Simulation summary

β-silicon nitride [P63/m], P–O defect pair (P_Si–O_N), in its lowest form at each charge
functional: DD-r²SCAN
remark: the pair may not be bound; not checked against measurements
relaxation volume (charge +2, Fermi level at the valence band top): -3.1 Å³
relaxation volume (charge +2, Fermi level at the conduction band bottom): 1.4 Å³
slope of the formation energy with tensile biaxial strain in the (001) plane (charge +2, Fermi level at the valence band top): 57 meV/%
slope of the formation energy with tensile strain under uniaxial stress along [100] (charge +2, Fermi level at the valence band top, minimum over orientations): 3 meV/%
slope of the formation energy with tensile strain under uniaxial stress along [100] (charge +2, Fermi level at the valence band top, maximum over orientations): 25 meV/%

pristine (100) facet of Cu, ordered monolayer of the carboxylic acid C12H24O2 (R-COOH → RCOO* + ½ H2, R = undecyl), 5.26 molecules per nm², 2 per cell
functional: optB88-vdW on rev-vdW-DF2 geometries
remark: this kind of calculation missed its lab check; such changes were mostly too negative; noisy by about 0.05 eV
change in work function on coating: -0.86 eV

low-density a-InGaZnO4 (ρ = 5.24 g/cm³), In atom (bonded to 5 O; to 6 O without the defect; 2.35 Å from the defect) at an O vacancy (charge +2; the missing O was bonded to 2 In and 1 Ga; nearest metals In at 2.4 Å, Ga at 2.5 Å, In at 2.6 Å, Ga at 3.2 Å and In at 3.4 Å)
functional: HSE06 on r²SCAN geometries
remark: such values missed their lab check, which had only other elements; a learned potential made the glass
quadrupole coupling C_Q of ¹¹⁵In: 97 MHz

gas-phase reaction Zr(NiPr2)(OMe)3 → Zr(NHiPr)(OMe)3 + propene
functional: transition-state theory on PBE0-D3(BJ)
remark: not checked against measurements
log10 of the high-pressure rate constant in s⁻¹ (200 °C): -17.2
log10 of the high-pressure rate constant in s⁻¹ (300 °C): -12.0
log10 of the high-pressure rate constant in s⁻¹ (400 °C): -8.2

gas-phase dissociative electron attachment e⁻ + Si(OH)3(OEt) → Si(OH)3 + OEt⁻
functional: CCSD(T)//ωB97X-D3(BJ)
remark: not checked against measurements
thermochemical threshold energy at 0 K: 3.75 eV

gaseous SiH2Cl, name: chlorosilyl radical
functional: r²SCAN-D4//ωB97X-D3(BJ)
remark: this method's mean absolute error is over its lab check's limit
adiabatic electron affinity: 1.69 eV

Al(CH3)F2 adsorbed on Ru(0001)
functional: RPBE//rev-vdW-DF2
remark: the same calculation in rev-vdW-DF2 missed its lab check on binding energies; some starts fell apart, so it may be short-lived
harmonic free energy of adsorption at 10 Pa (200 °C): 0.70 eV
harmonic free energy of adsorption at 10 Pa (300 °C): 0.96 eV
harmonic free energy of adsorption at 10 Pa (400 °C): 1.21 eV

amorphous Al2O3 with 7.2 OH per nm², reaction Mo(CO)6 → Mo(CO)5* + CO at a full inhibitor layer of methanethiol (bound by MeSH + OH* → CH3S* + H2O; 4.5 per nm²), 1.11 nm² cell, gas at 10 Pa
functional: transition-state theory on rev-vdW-DF2//r²SCAN+rVV10
remark: not checked against measurements; from a constrained structure, not a true saddle; one patch of a glass that a learned potential made; the slab has a lower form; with estimated vibrations
log10 of the net rate per site in s⁻¹, ignoring competing reactions (150 °C): -27.2
log10 of the net rate per site in s⁻¹, ignoring competing reactions (250 °C): -22.0
log10 of the net rate per site in s⁻¹, ignoring competing reactions (350 °C): -18.4

unsupported (110) slab of rutile TiO2 (space group P42/mnm) containing 4 cation layers, at -2% biaxial strain, bare
functional: r²SCAN+rVV10
remark: not checked against measurements; the k-mesh can miss a band edge
electron affinity (from the bulk band edge, mean of both faces): 5.43 eV

gaseous SrO, name: strontium monoxide
functional: ωB97M-V//ωB97X-D3(BJ)
Sr 5s share of the extra electron's orbital in the relaxed anion: 64 %
share of the extra electron's orbital in the relaxed anion that lies outside the free atoms' occupied shells: 33 %
root-mean-square radius of the extra electron's orbital in the relaxed anion: 3.5 Å

free-standing HfO2(111) (cubic P-43m parent phase, thickness of 5 cation layers), at -6% biaxial strain, bare, held to its symmetry
functional: r²SCAN+rVV10
remark: not checked against measurements; keeps its phase only while its symmetry is held
mean cation Bader charge in cation layer 1 (counted from the polarization's positive face): 2.66 e
mean cation Bader charge in cation layer 2 (counted from the polarization's positive face): 2.66 e
mean cation Bader charge in cation layer 3 (counted from the polarization's positive face): 2.66 e
mean cation Bader charge in cation layer 4 (counted from the polarization's positive face): 2.66 e
mean cation Bader charge in cation layer 5 (counted from the polarization's positive face): 2.66 e

amorphous HfF4 (a-HfF4), reaction Hf* + 4 F* + 3 CH4(g) → Hf vacancy + HfF(CH3)3(g) + 3 HF(g) at a top Hf atom (originally bonded to 6 F), 1.39 nm² cell
functional: ωB97M-V//r²SCAN+rVV10
remark: r2SCAN+rVV10 missed its lab check on which materials etch; one site of one small amorphous model
overall reaction energy per atom removed: 10.08 eV

an O vacancy in amorphous In-Ga-Zn oxide (In:Ga:Zn = 1:3:2), 168-atom sample no. 6, Fermi level at the conduction band minimum, against ½O2
functional: HSE06
remark: a learned potential made the glass; not checked against measurements
formation energy at the most stable site (charge +2): 2.72 eV
formation energy at the most stable site (charge 0): 2.53 eV

vacancy-compensated Mg-doped Pca2₁ ZrO2, Mg on 3.12% of cation sites and vacancies on 1.56% of O sites, (111) film at -2% biaxial strain, one quasi-random Zr31MgO63 cell, single domain, axis 1 the long one and 3 along the polarization as counted from fluorite
functional: PBEsol
remark: not checked against measurements
piezoelectric constant d33,f of a clamped film (along its normal): -3.66 pm/V

Rh3Te4 [C2/m], r2SCAN structure, axes b < c < a
functional: r²SCAN + Boltzmann transport with a constant relaxation time
remark: this method missed its lab check on Hall coefficients for a constant mean free path; a component's sign depends on the scattering that is assumed
ordinary weak-field Hall coefficient at 295 K (negative if electron-like) (averaged over directions): 2.00 ×10⁻¹⁰ m³/C

clean (110) surface of tungsten, reaction HfCl4 → HfCl3* + Cl* at a full inhibitor layer of pyridine (bound by pyridine → C5H4N* + ½ H2; 4.7 per nm²), less one molecule per cell,, 1.48 nm² cell
functional: r²SCAN+rVV10
remark: not checked against measurements; the inhibitors move aside, over an unknown barrier
reaction energy (from the separated reactants to the adsorbed products): -1.41 eV